| Compound | Symmetry | Method | Remark | Formation energy from the elements [eV atom⁻¹] |
|---|---|---|---|---|
| Zn2SnGeSb4 | I-4 | DFT (r2SCAN) | - | -0.07 |
| Ni2MnCu | C2/c | hybrid DFT (HSE06) | not the ground state | -0.05 |